Computed values

W2MoO9 [Cmmm]; LDA; volume 13.5 Å³/atom
TiSnSe$_{4}$ [I$\bar{4}$m2]; MACE-MPA-0 (machine-learned potential) (remark: without LO-TO splitting); top optical phonon 206 cm-1
ordered Hg$_{0.5}$Zn$_{0.5}$Se [R3m], biaxially strained by -1% in the (0001) plane; PET-OMat-S (machine-learned potential) (remark: without LO-TO splitting); top optical phonon 195 cm-1
Ti$_{3}$Nb$_{3}$Al$_{2}$C$_{4}$ [P3m1]; GGA-PBE; volume 13.1 Å³/atom
2H-InCuO$_{2}$, P = 3 GPa; GGA-PBE; lattice constant a 3.322 Å; density 6.272 g/cm³; mean distance to the nearest neighbour 1.931 Å; mean distance from the In site to its 6 nearest neighbours 2.197 Å
ordered In$_{0.75}$Ga$_{0.25}$S [P3m1]; PBEsol+D3; calculated smallest direct gap 0.795 eV
brownmillerite Sr$_{2}$In$_{2}$O$_{5}$ [Ima2], uniaxial [100] strain of +1.6%, laterally clamped; TPSS (remark: doubtful); hole mass (harmonic mean over directions) 0.739 m_e
GaPSe4 [I-4], -3.6% biaxial strain in the (001) plane, other dimensions held; GGA-PBE; mean distance to the nearest neighbour 2.269 Å; shortest distance from Se to its first shell of neighbours 2.234 Å; longest distance from Se to its first shell of neighbours 2.449 Å
TaAl3 [I4/mmm], on the lattice of HfAl3; GGA-PBE; resistivity times mean free path, ρλ (along c) 36.34 10⁻¹⁶ Ω m²
ordered Cs$_{0.5}$Na$_{0.5}$F [R$\bar{3}$m]; GGA-PBE; energy of formation -2.55 eV/atom
CaAl$_{2}$CGe [P3m1]; GGA-PBE; energy of formation -0.10 eV/atom
LiAgH$_{2}$O$_{2}$ [Pma2]; PW91; volume 10.1 Å³/atom
LuIn3 [Pm-3m]; LDA (remark: doubtful); mean Fermi velocity 7.343 10⁵ m/s
Ba$_{2}$PbMoO$_{6}$ [P4/mmm]; MACE-MPA-0 (machine-learned potential); bulk modulus 96 GPa
InGa$_{3}$N$_{3}$As [P3m1]; PET-OMat-S (machine-learned potential); lowest optical phonon at the zone centre (negative if imaginary) 59.65 cm⁻¹
ordered Cd$_{0.5}$Zn$_{0.5}$S$_{0.5}$Se$_{0.5}$ [Cm], biaxially strained by -3% in the (010) plane; GGA-PBE; lattice constant a 14.81 Å; lattice constant b 4.232 Å; lattice constant c 9.549 Å; density 4.985 g/cm³; mean distance to the nearest neighbour 2.423 Å; shortest distance from Cd to its first shell of neighbours 2.530 Å